VN [P-6m2], niobium diffusion via vacancies, substitutional on the V site, paired with a V vacancy, chemical potentials limited by the elemental phases or spontaneous vacancy formation, competing compounds neglected; optB86b-vdW on r2SCAN geometries (remark: the same calculation in r2SCAN missed its lab check; diffusion in real samples may be far faster); activation energy for diffusion including vacancy formation in the vanadium-rich limit 7.07 eV; activation energy for diffusion including vacancy formation in the nitrogen-rich limit 4.34 eV
Ruddlesden-Popper Ca5Zr4O13, stress-free, space group Cmc21, the ideal Ruddlesden-Popper cell's axes a ≤ b; DFT (PBEsol) (remark: the same calculation in r2SCAN+rVV10 missed its lab check); wavenumber of the soft transverse optical phonon polarised along a 200 1/cm; b-axis soft-mode frequency 200 1/cm; wavenumber of the soft transverse optical phonon polarised along c 98 1/cm; soft-mode fraction of the ionic dielectric constant along a 0.12; Δε_soft/ε_ion along b 0.12; c-axis soft-mode contribution normalized to the c-axis ionic dielectric constant 0.31
H at an interstitial site in amorphous In-W-Zn oxide (In:W:Zn = 3:1:2 at. ratio); HSE06 (relaxed in HSE06) + transition-state theory with r2SCAN prefactors (remark: a learned potential made the glass; the activation energy is too high, to judge by measurements on In-Ga-Zn oxides); sample-to-sample spread (σ) of the diffusion activation energy Ea, q = +1, over 100–400 °C 0.17 eV
a-In–Ga–Zn–O with cation ratio In:Ga:Zn = 3:1:2, O atom (bonded to 2 In and 1 Zn; to 2 In and 2 Zn without the defect; 2.79 Å from the defect) at an O vacancy with one H 4.0 Å away (charge -1; as H on metal; the missing O was bonded to 2 In and 2 Zn; the metals nearest to the vacant site are In at 1.3 Å, In at 1.7 Å, In at 2.8 Å, Zn at 3.8 Å and Ga at 3.8 Å); LAK on r2SCAN geometries (remark: such values missed their lab check; a learned potential made the glass; metals trap two of the electrons, and in HSE06 such forms are almost never as stable as charge +1); ¹⁷O quadrupolar coupling constant C_Q 4.78 MHz
B and La co-doped wurtzite AlN (8.33% and 8.33% of cation sites, respectively), stress-free, one Al40B4La4N48 SQS, most favourable unconstrained ferroelectric reversal path identified in a cell of 48 f.u.; DFT (PBEsol) (remark: not checked against measurements); switching barrier Eb 52.0 meV per formula unit
4H-SiC, scandium-for-silicon substitution next to interstitial carbon, 4H polytype, charge 0, spin 1/2, on the quasi-cubic site of Si, about Cs symmetry, nucleus: C with 4 Si at 1.86 to 1.91 Å, 3.49 Å from the atom with the most spin; hybrid DFT (HSE06); carbon-13 contact hyperfine coupling 7.32 MHz; b(¹³C) (where A∥ = a + 2b) 1.80 MHz; spin-up minus spin-down electron count in the atom's Voronoi cell 0.015 electrons; PAW-sphere s spin population of the atom 0.001 electrons; site-projected net spin of p character (PAW sphere) 0.008 electrons
Zn at the Mo(110)/Ti(0001) coincidence interface, areal solute density 1/1.05 nm⁻², commensurate 15:14 surface cells, θ = 0.4°, ε(Ti) = 1.4%, -0.6%; DFT (PBEsol) (remark: not checked against measurements; an idealized interface, with no sites tried inside the Ti; the partner has distorted; may depend strongly on the coverage); E_seg,min (from a bulk Mo substitutional site, negative if bound) -1.31 eV
Ta(NMe2)5 adsorbed on bare Cu2O(111), coverage 0.81 per nm², intact; ωB97M-V//r2SCAN+rVV10 (remark: not checked against measurements); adsorption energy, defined as E(adsorbate/surface) − E(surface) − E(free adsorbate) -2.66 eV
Ni(Me-amd)2 adsorbed on Ni/Si-terminated NiSi(111) precovered with 3.9 I per nm², 1.54 nm² cell, Me-amd: N,N'-dimethylacetamidinate; optB88-vdW//rev-vdW-DF2 (remark: the same calculation in rev-vdW-DF2 missed its lab check on clean surfaces; the surface itself rearranges; the layer rearranges into a higher form than its reference, and a lower one may exist; an adsorbed state may be short-lived; it may split as it lands); energy of adsorption (negative = exothermic) -3.79 eV; shift in adsorption energy vs. the clean surface (positive if weaker) 1.17 eV
AlMe2Cp(a) → AlMeCp(a) + CH3(a) over Al/Ru-terminated RuAl (110); harmonic transition-state theory on optB88-vdW//rev-vdW-DF2 (remark: the same calculation in rev-vdW-DF2 missed its lab check on barriers; an adsorbate's ring lies on the surface, and has nearly left its metal; no saddle was found on the path); log10 of the forward rate constant in s⁻¹ at 200 °C 13.0; log10 of the forward rate constant in s⁻¹ at 300 °C 13.1; log10 of the forward rate constant in s⁻¹ at 400 °C 13.1; log₁₀(k_−1/s⁻¹), reverse step, per site with θ = 1 for each reacting adsorbate, T = 300 °C 12.5
initially bare tetragonal SrTiO3(001), TiO2-ended, after replacing 14.9 O per nm² by S, 1.21 nm² cell; RPBE//r2SCAN+rVV10 (remark: a rebuilt layer, which a real surface needn't reach); vacuum level shift relative to the unmodified surface, referenced to the electrostatic potential deep in the slab 1.26 eV
an O vacancy near the interface of Al2O3/SiO2 on Si(001), 1.4 Å into the amorphous SiO2 from interface 4, the lower (001) face of Si against SiO2, at a site bonded to 2 Si; hybrid DFT (HSE06) (remark: one site in one model); net spin magnetic moment in charge state -1 1 μ_B; minimum silicon–silicon separation across the vacancy in the -1 charge state 2.94 Å; largest Hirshfeld-projected spin on any one atom, an Si atom, charge state -1 0.32 μ_B
sinoite (Si2N2O), nickel-for-silicon substitution, charge -2, spin 1, about C1 symmetry, nucleus: O with 1 Si at 1.57 Å and 1 Ni at 1.88 Å, 1.88 Å from the atom with the most spin; DD-PBE0 on HSE06 geometries; isotropic hyperfine interaction with the oxygen-17 nucleus -14.8 MHz; anisotropic part b of the ¹⁷O hyperfine interaction (A∥ = a_iso + 2b) -2.22 MHz; eQV_zz/h at the ¹⁷O nucleus -2.57 MHz; spin-up minus spin-down electron count in the atom's Voronoi cell 0.042 electrons
TiC [Fm-3m], rhodium diffusion via vacancies, on the C sublattice, in a pair with one C vacancy; DFT (r2SCAN); q_Bader(Rh) at the transition state -0.58 e; m_Rh at the TS 0 μ_B; relaxation volume at the saddle point 19.5 Å3; minimum Rh-C distance at the transition state 2.04 Å; minimum Rh-Ti distance at the transition state 2.20 Å
amorphous InGaZnO4 with 6.9 OH per nm², reaction O-H* + O-TaCl4* → (O)2TaCl3* + HCl (later ligand exchange; following O-H* + TaCl5 → O-TaCl4* + HCl; the grafted Ta is bonded to one O and one OH of the surface), 1.16 nm² cell; r2SCAN+rVV10 (remark: one patch of a glass that a learned potential made); highest occupied level of the slab relative to the vacuum level after the reaction and removal of any gaseous product -6.61 eV; lowest unoccupied orbital energy of the slab on the vacuum scale after the step, once any gaseous product has left -4.80 eV; Δμz per cell (z outward, surface after the step minus surface before, any gaseous product removed) -0.05 e Å
Ge(100)-(2×1):H (one H on each dimer atom) after adsorbing 1.6 HF per nm², cell area 1.28 nm²; r2SCAN+rVV10 (remark: a rebuilt layer, which a real surface needn't reach; this method missed its lab check on level shifts); vacuum level shift relative to the unmodified surface, referenced to the electrostatic potential deep in the slab 0.36 eV
dissociation of adsorbed Si2H6 into 2 adsorbed SiH3 on Ir(111) at an acac precoverage of 3.1 nm⁻², 1.61 nm² cell, acac: acetylacetonate; RPBE//rev-vdW-DF2 (remark: not checked against measurements; it may split as it lands; a bond is so stretched that an adsorbate may be little more than its pieces; the layer rearranges into a higher form than its reference, and a lower one may exist; the layer has a lower arrangement that the search missed; the search may have missed a lower arrangement of the layer); reaction energy with each species adsorbed separately -1.25 eV
ordered Hf0.5Zr0.5O2 [Pc], aluminum-for-zirconium substitution next to a tantalum-for-hafnium substitution, ordered alloy, ground-state structure in each charge state; hybrid DFT (HSE06) (remark: the supercell may bias an open shell's anisotropy; not checked against measurements); dE_f/dε_∥ ((001) biaxial strain, tension positive, charge state -1, EF = E_VBM) 129 meV/%; formation energy change per unit tensile strain under [100] uniaxial stress, q = -1, EF at the valence band maximum 46 meV/%
amorphous gallium-zinc oxide (1:5 Ga:Zn), H atom (of a hydroxyl; nearest O at 1.008 and 1.56 Å; its O has Zn at 1.99 Å (which has 4 O), Zn at 2.00 Å (5 O), Zn at 2.07 Å (5 O)) at interstitial H (charge +1; as a hydroxyl; nearest metals Zn at 2.4 Å, Zn at 2.5 Å, Zn at 2.5 Å, Zn at 2.6 Å and Zn at 2.8 Å); HSE06 on r2SCAN geometries (remark: such values missed their lab check, which had only other elements; a learned potential made the glass; includes a lasting rearrangement of the glass); nuclear quadrupole coupling constant C_Q of ²H 0.170 MHz; quadrupolar asymmetry parameter ηQ 0.04
amorphous indium-gallium oxide (1:2 In:Ga), nearest metal to an H on metal at an O vacancy holding one H (charge -1; with two electrons trapped on metals); r2SCAN ΔSCF (remark: not checked against measurements; a learned potential made the glass; without the cell's charged background, about 0.2 eV higher per unit of positive charge; some sites may ionize in a larger cell; some sites aren't minima in HSE06; some sites include a lasting rearrangement of the glass; most sites are probably less stable than at charge +1); Ga 2p core-level shift (CLS) averaged over 21 Ga sites and referenced to the mean Ga binding energy in the defect-free film -0.14 eV; lower end of the range of Ga 2p binding-energy shifts ΔEb at 21 Ga sites (zero at the Ga mean of the film without defects) -0.50 eV; shift in Ga 2p core-electron binding energy (ΔCEBE) from the Ga average of the film without defects, maximum of 21 gallium sites 0.33 eV; ΔBE(Ga 2p) vs. the defect-free film's Ga mean, avg. of the 12 sites bonded to 3 O + 1 H -0.19 eV; ΔBE(Ga 2p) vs. the defect-free film's Ga mean, avg. of the 9 sites bonded to 4 O + 1 H -0.08 eV
reaction SiN(CH3)2* + H* → HN(CH3)2* + Si* on Si/Ti-terminated Ti5Si3(0001); RPBE//rev-vdW-DF2 (remark: not checked against measurements; the program warned about an electronic state); reaction energy with each species adsorbed separately 1.07 eV
diamond (C), substitutional sulfur atom next to a substitutional sulfur atom, charge -1, spin 1/2, about Cs symmetry, nucleus: S with 6 C at 1.66 to 2.10 Å and 1 S at 2.35 Å, part of the defect and with the most spin; r2SCAN on HSE06 geometries; ³³S nuclear quadrupole coupling constant 30.7 MHz; spin-up minus spin-down electron count in the atom's Voronoi cell 0.287 electrons
wurtzite AlN, silicon-for-aluminum substitution next to a titanium-for-aluminum substitution, charge -1, spin 3/2, about C1 symmetry, nucleus: Si with 4 N at 1.68 to 1.79 Å, part of the defect, 3.21 Å from the atom with the most spin; PBEsol on HSE06 geometries; spin-up minus spin-down electron count in the atom's Voronoi cell 0.040 electrons
HfSiO4 [I41/amd], Sc on Si's site; hybrid DFT (HSE06) (remark: this charge state isn't settled); nearest-neighbour Sc–O distance, charge state +3 1.88 Å; scandium displacement from the lattice site in the +3 charge state 1.70 Å; nearest-neighbour Sc–O distance, charge state +2 1.88 Å; scandium displacement from the lattice site in the +2 charge state 1.40 Å; nearest-neighbour Sc–O distance, charge state -1 1.88 Å; scandium displacement from the lattice site in the -1 charge state 0.00 Å